Simulation summary

r²SCAN run on Mn5Rh in P-62m, No. 189 finished: density of states within about 0.2 eV of the Fermi level = 1.198 states/eV per atom
LDA run on TaAu2 in I4/mmm, No. 139 finished: density of states within about 0.2 eV of the Fermi level = 0.684 states/eV per atom, mean Fermi velocity = 3.867 10⁵ m/s
WC run on TiPtPd in P4/nmm, No. 129 finished: density of states within about 0.2 eV of the Fermi level = 0.613 states/eV per atom
r²SCAN run on Pd in Fm-3m, +1.6% biaxial strain in the (110) plane finished: density of states within about 0.2 eV of the Fermi level = 2.151 states/eV per atom, mean Fermi velocity = 2.899 10⁵ m/s, Drude plasma energy (mean over directions) = 7.249 eV, resistivity times mean free path, ρλ (mean over directions) = 4.552 10⁻¹⁶ Ω m², energy relative to the unstrained cell = 5.123 meV/atom, mean in-plane stress, positive in tension = 3.623 GPa [observed: unstrained Pd (Fm-3m): plasma energy 6.5 eV (crystalline, Drude range up to 0.16 eV, damping 0.16 eV, optical)]